DFT results

[hybrid DFT (HSE06)] β-Si3N4 (space group P63/m), P on Si's site next to Si on N's site (remark: some electrons of P_Si–Si_N(-3) may be the host's own; P_Si–Si_N can rearrange into a lower defect): binding energy (positive if they attract) (P_Si(-2) + Si_N(-1) → P_Si–Si_N(-3)) = 3.36 eV
[DFT (r2SCAN)] (011) B19′ CuZr surface, terminated by Cu over Zr: tensile surface stress averaged over directions = 1.6 N/m
[DFT (r2SCAN)] (130) Ti2Ge3Si surface (space group C2221, No. 20), terminated by Ti2Ge3Si over Ti2Ge3Si: work function = 4.22 eV
[r2SCAN with HSE06 band edges] anatase (titanium(IV) oxide), Al_i defect, in the growth limit that most favours this defect (remark: further charges may be stable): formation energy with Fermi level at valence band top (charge +3) = -10.00 eV, formation energy with Fermi level at valence band top (charge +2) = -6.40 eV, formation energy with Fermi level at valence band top (charge +1) = -2.78 eV
[hybrid DFT (HSE06)] hafnon (hafnium(IV) silicate), (V_O–V_Hf) defect complex (remark: the host may rearrange around v_Hf–v_O(+3); v_Hf–v_O(+3) may not be converged; the host may rearrange around v_Hf(+2)): binding energy (positive if they attract) (Fermi level at the valence band's top) = 0.66 eV
[r2SCAN with HSE06 band edges] Ga2Y4O9 (space group P21/c, No. 14), Y_Ga defect, 4e (0.09, 0.67, 0.39): transition level above valence band (+1/0) = 1.22 eV, transition level below conduction band (+1/0) = 4.12 eV, transition level above valence band (0/-2) = 4.44 eV, transition level below conduction band (0/-2) = 0.90 eV
[DFT (r2SCAN)] (111) CsCl-type CdLu surface, terminated by Cd over Lu and, on the other side, terminated by Lu over Cd: mean surface energy = 1.33 J/m², mean tensile surface stress averaged over directions = 0.8 N/m
[DFT (r2SCAN)] Ag2CdZn3Ga2S8 (space group P1), (001) surface, ending in AgGaS2 over S, from the bulk band edges: electron affinity = 4.12 eV
[DFT (r2SCAN)] (101) Be12Nb surface (space group I4/mmm, No. 139), terminated by Be over 4 Be and, on the other side, terminated by Be over NbBe4: mean surface energy = 2.39 J/m², mean tensile surface stress averaged over directions = 1.6 N/m
[DFT (r2SCAN)] BN (space group F-43m), (110) surface, ending in BN over BN: surface energy = 2.98 J/m2
[DFT (r2SCAN)] (102) Zn2La2SbAsO2 surface (space group P4mm, No. 99), terminated by O over Zn and Sb, from the bulk band edges: ionization energy = 3.58 eV
[DFT (r2SCAN)] (104) Al4Cu3Co surface (space group P4/mmm, No. 123), terminated by Al4Cu3Co over Al4Cu3Co: outer atoms move out from slab middle (Co) = -0.12 Å
[r2SCAN+U] (210) V2CrKO7 surface (space group P2/c, No. 13), terminated by O over O and O: filled surface states above valence top = 0.44 eV, tensile surface stress averaged over directions = 0.8 N/m
[DFT (r2SCAN)] (001) Ta2Sm2O7Cl2 surface (space group C2/m, No. 12), terminated by half a layer of O over Cl: outer atoms move out from slab middle (O) = 0.04 Å
[r2SCAN with HSE06 band edges] Zn2SeS (space group P-4m2, No. 115), S_i defect, in the growth limit that most favours this defect: formation energy with Fermi level at valence band top (charge +2) = 1.81 eV, formation energy with Fermi level at valence band top (charge +1) = 1.66 eV, formation energy with Fermi level at valence band top (charge 0) = 2.18 eV, formation energy with Fermi level at valence band top (charge -1) = 5.42 eV, formation energy with Fermi level at valence band top (charge -2) = 7.55 eV
[DFT (r2SCAN)] LiCu2Si (space group Fm-3m), (110) surface, ending in LiCu2Si over LiCu2Si: surface energy = 1.13 J/m2